DFT results

O-doped Σ5 (310)[001] symmetric tilt grain boundary in fcc Ir, 1.07 solute atoms per nm² by r²SCAN (remark: this method missed its lab check) => segregation energy from its most stable site in bulk Ir (negative if bound) (most stable site) -1.51 eV